Simulation summary

With HSE06, we obtain for triclinic ZnTlAlSe3Te (space group P1, no. 1) (-1% biaxial strain in the (001) plane) a lowest optical phonon at the zone centre (negative if imaginary) of 57.62 cm⁻¹.
With PBEsol, we obtain for MgCd2HgTe4 (space group I-42m) an elastic constant C13 of 34.65 GPa, an elastic constant C33 of 51.13 GPa, an elastic constant C44 of 18.85 GPa, a Poisson's ratio (Hill average) of 0.350, a longitudinal speed of sound in a polycrystal of 3.139 km/s and a transverse speed of sound in a polycrystal of 1.509 km/s.
Calculations on tetragonal W-Mo-Ru compound W3MoRu2 (space group P4/mmm, no. 123) (on the lattice of Nb3MoRu2) with HSE12s yield a density of states within about 0.2 eV of the Fermi level of 0.899 states/eV per atom.
Calculations on tetragonal InGaAl2N4 (indium gallium aluminum nitride) (space group I-42m, no. 121) (+2.4% biaxial strain in the (001) plane, other dimensions held) with evGW0@r2SCAN yield a calculated band gap of 3.04 eV.
Calculations on trigonal Rb2LiIrI6 (rubidium lithium iridium iodide) (space group P-3m1, no. 164) (at 2 GPa) with RS-DDH yield a calculated smallest direct gap of 3.115 eV.
Calculations on RbKS5 (space group Cm) (at 3 GPa) with MVS yield a calculated band gap of 1.74 eV.
Calculations on monoclinic Ba2OBrI (space group C2/m, no. 12) (on the lattice of Sr2OBrI) with PBEsol yield a static dielectric constant of 7.1.
Calculations on MgZr2Al (space group I4/mmm) with PET-MAD-S 1.6 (machine-learned potential) (remark: without LO-TO splitting) yield a highest zone-center phonon of 299 cm⁻¹.